According to r²SCAN, N-vacancy defect near the interface between Al2O3 and GaN(0001) (1.5 Å inside GaN from its Ga-polar (0001) interface with Al2O3 (interface 1), bonded to 4 Ga) (remark: one site in one model; a metastable level in HSE06; the defect moves or rebonds away from this site; includes a wider rearrangement of the stack; the same calculation in HSE06 missed its lab check) has an Et − Ev (+2/+1), GaN of 0.40 eV.
According to TASK, a gallium dangling bond back-bonded to three nitrogen atoms near the interface of SiO2 with the (1-100) surface of GaN (within GaN, 0.6 Å from interface no. 1) (remark: one site in one model; the same calculation in HSE06 failed its lab check on Si and SiC) has an Et − Ev (+1/0), GaN of 2.35 eV.